(NH4)3Zr2(SO4)F9·2H2O in C2/m, monoclinic / r²SCAN+rVV10 / number of 3p electrons per sulfur atom in filled states: 1.2 / band center ε_3p − E_VBM of occupied S states: -5.50 eV / number of 2p electrons per oxygen atom in filled states: 4.9 / band center ε_2p − E_VBM of occupied O states: -2.85 eV / number of 2p electrons per fluorine atom in filled states: 5.6 / band center ε_2p − E_VBM of occupied F states: -3.43 eV
C12H18N4 in P2_1/c, monoclinic / r²SCAN+rVV10 / number of 2p electrons per carbon atom in filled states: 2.9 / band center ε_2p − E_VBM of occupied C states: -5.57 eV / number of 1s electrons per hydrogen atom in filled states: 0.6 / band center ε_1s − E_VBM of occupied H states: -6.18 eV / number of 2p electrons per nitrogen atom in filled states: 2.9 / band center ε_2p − E_VBM of occupied N states: -5.12 eV
MgTiPt14 in P4/mmm, tetragonal / r2SCAN / number of 3d electrons per titanium atom in filled states: 2.7 / Ti 3d-band center vs. EF (occupied states): -2.97 eV / number of 5d electrons per platinum atom in filled states: 9.0 / Pt 5d-band center vs. EF (occupied states): -3.44 eV
Ca5In2Bi6 in Pbam / r²SCAN+rVV10 / number of 5s electrons per indium atom in filled states: 1.2 / In 5s-band center vs. EF (occupied states): -5.86 eV / number of 5p electrons per indium atom in filled states: 2.1 / number of 6s electrons per bismuth atom in filled states: 1.8 / Bi 6s-band center vs. EF (occupied states): -10.68 eV / number of 6p electrons per bismuth atom in filled states: 4.1
Ti2PtZn in I4/mmm, tetragonal / r2SCAN / number of 3d electrons per titanium atom in filled states: 3.0 / Ti 3d-band center vs. EF (occupied states): -1.77 eV / number of 5d electrons per platinum atom in filled states: 9.0 / Pt 5d-band center vs. EF (occupied states): -3.96 eV / number of 3d electrons per zinc atom in filled states: 9.9 / Zn 3d-band center vs. EF (occupied states): -7.35 eV
Hg-1212 (Hg1212) / r²SCAN+U / number of 5p electrons per barium atom in filled states: 5.9 / band center ε_5p − E_VBM of occupied Ba states: -11.68 eV / number of 3d electrons per copper atom in filled states: 9.2 / band center ε_3d − E_VBM of occupied Cu states: -4.00 eV / number of 5d electrons per mercury atom in filled states: 9.6 / band center ε_5d − E_VBM of occupied Hg states: -7.80 eV
Sc2Pt2InGa3 in Cm, monoclinic / r2SCAN / number of 5p electrons per indium atom in filled states: 2.3 / In 5p-band center vs. EF (occupied states): -3.42 eV / number of 4s electrons per gallium atom in filled states: 1.1 / Ga 4s-band center vs. EF (occupied states): -7.04 eV / number of 4p electrons per gallium atom in filled states: 2.4 / Ga 4p-band center vs. EF (occupied states): -3.46 eV
Mg8Rh2Pd in C2/m, monoclinic / r2SCAN / number of 4d electrons per rhodium atom in filled states: 9.0 / Rh 4d-band center vs. EF (occupied states): -2.11 eV / number of 4d electrons per palladium atom in filled states: 9.7 / Pd 4d-band center vs. EF (occupied states): -3.08 eV
SrCuSn2Se4 in Cmcm / r²SCAN+rVV10 / number of 3d electrons per copper atom in filled states: 9.8 / Cu 3d-band center vs. EF (occupied states): -2.08 eV / number of 5s electrons per tin atom in filled states: 1.8 / Sn 5s-band center vs. EF (occupied states): -6.02 eV / number of 5p electrons per tin atom in filled states: 1.8 / number of 4p electrons per selenium atom in filled states: 4.8
C8H4Br2O2 in C2/c, monoclinic / r²SCAN+rVV10 / number of 2p electrons per carbon atom in filled states: 2.7 / band center ε_2p − E_VBM of occupied C states: -5.23 eV / number of 1s electrons per hydrogen atom in filled states: 0.7 / band center ε_1s − E_VBM of occupied H states: -7.17 eV / number of 2p electrons per oxygen atom in filled states: 4.0 / band center ε_2p − E_VBM of occupied O states: -5.85 eV
Hf2NiZn3 in Pmm2, orthorhombic / r2SCAN / number of 5d electrons per hafnium atom in filled states: 3.5 / Hf 5d-band center vs. EF (occupied states): -2.26 eV / number of 3d electrons per nickel atom in filled states: 8.8 / Ni 3d-band center vs. EF (occupied states): -2.15 eV / number of 3d electrons per zinc atom in filled states: 9.9 / Zn 3d-band center vs. EF (occupied states): -7.42 eV
NiPdPtAl in I-4m2, tetragonal / r2SCAN / number of 3p electrons per aluminum atom in filled states: 2.2 / Al 3p-band center vs. EF (occupied states): -4.38 eV